HSE06 on r2SCAN geometries run on cubic GaSb (space group No. 216), oxygen on the antimony sublattice at the Sb-core 90° Shockley partial dislocation, Burgers vector 1/6⟨112⟩, line along ⟨110⟩, glide plane (111), core structure: glide set, with the double-period reconstruction, one defect per 17.3 Å of line (remark: the same calculation in r2SCAN missed its lab check in Si; includes the potential of a charged line, which depends on the cell; an electronic state is unsure) finished: defect–dislocation binding energy for q = -1, positive for attraction = 1.94 eV
r2SCAN+rVV10 run on (001)-oriented ferroelectric PbTiO3 film (P4mm) sandwiched between short-circuited cobalt-terminated CoAl(001) electrodes, 16-cation-plane film, TiO2-terminated at the bottom and PbO-terminated at the top, CoAl (CsCl type) strained to the film in-plane lattice, sharp interfaces, single domain, polarization up toward the top electrode, plane numbering starting at the interface the polarization points away from (remark: not checked against measurements) finished: local cation–anion polar displacement normal to the interface at cation plane 13 = 0.27 angstrom, local cation–anion polar displacement normal to the interface at cation plane 14 = 0.33 angstrom, local cation–anion polar displacement normal to the interface at cation plane 15 = 0.30 angstrom, local cation–anion polar displacement normal to the interface at cation plane 16 = 0.04 angstrom
rev-vdW-DF2 run on hydroxylated (-111) surface of monoclinic HfO2 with 2.3 terminal OH/nm² and 2.3 bridging OH/nm², band of the bend of OH bonded to two Hf (the 3rd highest in wavenumber of 3 such; one mode per cell) at the reacting site after the step O-H* + Si2Cl6 → O-Si(SiCl3)Cl2* + HCl (SiCl3 = trichlorosilyl), supercell cross-section 1.3 nm² (remark: such values missed their lab check in r2SCAN+rVV10; the product may have lower forms; less sure, as it couples to atoms that were held) finished: harmonic frequency ω = 830 cm-1
PBE0-D3(BJ)/SMD//B3LYP-D4 run on wet-etch step in which aqueous HF2⁻ and NH4⁺ together break the Al-N bond of the AlN model Al(OH)2(H2O)-NHAl(OH)2(H2O), pathway with the new ligand coordinating to the metal first, 3 additional explicit waters, preformed etchant complex at 1 mol/L (remark: this method missed its lab check; the metal has fewer neighbors than in many solids, so may react far more easily than its film; the metal may hold too few waters; ωB97M-V's barriers on metals are below measured ones; forms with a further bridge, which can be much lower, were left out) finished: Δ‡G at 25 °C (greatest increase from the reactants or any preceding local minimum) = 52.0 kJ mol⁻¹, log10 of the pseudo-first-order Eyring rate constant per bond in s⁻¹ at 25 °C and 1 mol/L preassociated etchant = 3.7
LAK on r2SCAN geometries run on MgZnO2 (space group 26, Pmc2₁) with an Al concentration of 6.6×10²⁰ cm⁻³ on Zn sites (3.12% of them), atomically ordered alloy, neutral dopants on a regular lattice, r2SCAN cell of the dopant-free crystal, SOC off (remark: the same calculation in HSE06 missed its lab check) finished: theoretical dopant-induced band-gap change ΔEg between host-derived band edges = -0.021 eV
r2SCAN run on grain boundary diffusion of Ag along the Σ7 (321)[-111] symmetric tilt boundary in fcc Rh (remark: this method missed its lab check) finished: solute segregation energy from the preferred site in bulk rhodium (negative for binding) = -0.30 eV
PBEsol run on F diffusion along the (11-21)[1-100] symmetric tilt grain boundary in hcp Ru (remark: the same calculation in r2SCAN missed its lab check) finished: solute segregation energy from the preferred site in bulk ruthenium (negative for binding) = -1.16 eV
r2SCAN run on amorphous In-Ga oxide (In:Ga = 1:5), Ga atom (bonded to 4 O; 3.81 Å from the defect) at interstitial H (charge +1; as a hydroxyl; nearest metals Ga at 2.5 Å, Ga at 2.6 Å, In at 2.8 Å, Ga at 2.8 Å and In at 2.9 Å) (remark: such values missed their lab check; a learned potential made the glass; the sign means little, as η is near 1) finished: ⁷¹Ga quadrupolar coupling constant C_Q = 16.0 MHz, EFG tensor asymmetry = 1
PBE0-D3(BJ)/SMD//B3LYP-D4 run on aqueous-phase hydrolysis of the Si-O linkage by H3O⁺ in the SiF3-OSi(OH)3 cluster representing SiO2, associative path, 1 extra explicit water, 1 M etchant (remark: this method missed its lab check; a lower path may exist; with so few waters the barrier may be far off) finished: Δ‡G at 25 °C (greatest increase from the reactants or any preceding local minimum) = 106.5 kJ mol⁻¹, log10 of the reaction rate per bond in 1/s from the Eyring equation at 25 °C with 1 M etchant = -5.9
optB88-vdW on rev-vdW-DF2 geometries run on adsorbate-free AlN(10-10), ordered monolayer of the carboxylic acid C13H10O2 (R-COOH → RCOO* + H*, R = biphenyl-4-yl, H* on a surface anion) (remark: not checked against measurements; a small difference, which magnifies errors) finished: reaction energy ΔEr per molecule inserted into the monolayer (from 2.59 to 3.24 molecules/nm², negative if downhill) = -6.2 eV, reaction energy ΔEr per molecule inserted into the monolayer (from 3.24 to 4.32 molecules/nm², negative if downhill) = -3.6 eV
HSE06 on r2SCAN geometries run on a-In–Ga–Zn–O with cation ratio In:Ga:Zn = 10:1:1, O atom (bonded to 2 In and 1 Ga at 1.84 to 2.17 Å), defect-free, melt-quenched sample 7 (remark: such values missed their lab check; a learned potential made the glass) finished: C_Q (e²qQ/h) of ¹⁷O = 5.69 MHz
HSE06 on r2SCAN+rVV10 geometries run on layer-ordered Y-substituted AlN (layered hexagonal, no buckling allowed, 25 cation% Y in total, all in alternate basal planes), relaxed lattice, Al36Y12N48 simulation cell (remark: this method missed its lab check) finished: theoretical band gap (counting any defect levels) = 2.83 eV
harmonic transition-state theory on rev-vdW-DF2 run on reaction Zr(MeCp)2* → Zr(cyclo[C(CH3)CHCCHCH])(MeCp)* + H* on Al-terminated D023-ZrAl3(110) (remark: this method missed its lab check on barriers; an adsorbate's ring lies on the surface, and has nearly left its metal; the barrier may be too low, as DFT didn't follow the whole path) finished: base-10 logarithm of the per-site reverse rate constant in s⁻¹ at 300 °C and unit coverages = 3.9
HSE06 run on zinc blende SiGe, Au_{Si}, ordered alloy, total magnetic moment 1 μB for q = 0 and 0 μB for q = -1 (remark: the spin is unsure; such values missed their lab check) finished: reorganization energy in charge state 0, from the optimized geometry of charge state -1 = 0.10 eV, Huang–Rhys factor on the q = 0 potential energy surface, starting from the q = -1 structure = 7.5, effective vibrational energy ħΩ of the charge 0 state along the 0/-1 configuration coordinate = 14 meV, reorganization energy in charge state -1, from the optimized geometry of charge state 0 = 0.12 eV, Huang–Rhys factor on the q = -1 potential energy surface, starting from the q = 0 structure = 8.2, effective vibrational energy ħΩ of the charge -1 state along the 0/-1 configuration coordinate = 14 meV
RPBE on r2SCAN+rVV10 geometries run on a shorted capacitor of polar (Pca21) Hf0.5Zr0.5O2 (001) between W-ended WN(0001) electrodes, 8 cation planes thick, ordered alloy, NiAs-type WN strained to fit the film, abrupt single-domain model, polarization counted from cubic fluorite (remark: the same calculation in r2SCAN+rVV10 missed its lab check; the electrode is strained by up to 7.2%; sensitive to spin; includes any change in the interface's bonding) finished: change in the interfacial barrier EC − EF on ferroelectric switching (P away from minus toward the electrode) = -0.16 eV
HSE06-D3(BJ)//r2SCAN+rVV10 run on LaF3(0001) slab, ligand transfer F* + SiHCl(CH3)2 → H* + SiFCl(CH3)2, which hands H to a top La atom (originally bonded to 9 F), 1.33 nm^2 surface supercell (remark: not checked against measurements) finished: initial-state adsorption energy E_ads (negative values indicate binding) = -0.67 eV, energy change of reaction, separated reactants to products after desorption = 0.97 eV, reaction energy from the separated reactants to the adsorbed products, before desorption = 0.21 eV, desorption energy of the volatile product = 0.76 eV